Crystal  Case  Functional  Remark  Result
hydrogen-terminated Si(001)-2×1 surface with SB steps in the non-rebonded configuration  reaction SiH3(g) + H* → SiH4(g) (abstraction by a radical) at a surface Si atom at a step's edge, lateral cell area of 4.73 nm²  r2SCAN+rVV10  the surface has already gained unpaired spins  ZPE correction to the activation barrier, relative to the adsorbed state -0.07 eV; ZPE contribution to the adsorption energy of the precursor state before reaction 0.06 eV
α-cristobalite SiO2(101) surface with 4.9 single silanols/nm²  etch step (*O)SnF3 + HF(g) + H2O(g) → *OH + H2O(g) + SnF4(g) (HF breaking the last Sn-O back bond, with H2O as the proton's relay; once the site has reacted with 2 HF; Sn in place of the reacting Si atom; the site also has a dative bond to *OH), 1.63 nm² slab model  r2SCAN+rVV10  a lower adsorbed state, with the proton already passed, may exist; a proton is already shared or passed in the adsorbed state; the saddle covers only a later part of the step  zero-point energy correction to the barrier relative to the adsorbed reactant 0.00 eV
otherwise H-covered Si(001)-2×1  reaction Ge2H6(g) → GeH3* + GeH3* (dissociative adsorption; GeH3 goes to the Ge atom and GeH3 to the Si atom) at neighbouring atoms of two dimers in one row (bare Si and bare Ge), 2.36 nm² cell  r2SCAN+rVV10  -  ZPE correction to the activation barrier, relative to the adsorbed state -0.01 eV; change in the transition-state energy on including ZPE, versus separated reactants 0.00 eV; ZPE contribution to the adsorption energy of the precursor state before reaction 0.01 eV; ΔE_ZPE of the product state, referenced to the separated reactants 0.04 eV